Ag2AuCu5 [#65] / DFT-PBEsol / cell volume per atom 13 Å³/atom